Simulation summary

## CoRu8 (space group C2/m)
r2SCAN results
electronic DOS in a window of about ±0.4 eV centered on the Fermi energy: 1.089 states/eV per atom

## Ti₃Ru₂Cu (110) surface (space group P4/mmm, tetragonal), 8.6 Å slab
r2SCAN+SOC results
surface energy σ: 2.33 J/m^2